DFT results

compound	case	functional	remark	¹⁷O NMR quadrupolar coupling parameter C_Q [MHz]	electric-field-gradient (EFG) asymmetry η
InGaZnO4 (amorphous, quench rate = 270 K/ps)	O atom (bonded to 1 In, 2 Ga and 1 Zn; 3.75 Å from the defect) at interstitial H (charge -1; as a hydroxyl; nearest metals Ga at 2.2 Å, In at 2.6 Å, In at 2.6 Å, Zn at 2.9 Å and In at 3.4 Å)	r2SCAN meta-GGA	such values missed their lab check; a learned potential made the glass; it may ionize in a larger cell; metals trap two of the electrons, and in HSE06 such forms are almost never as stable as charge +1	-1.75	0.09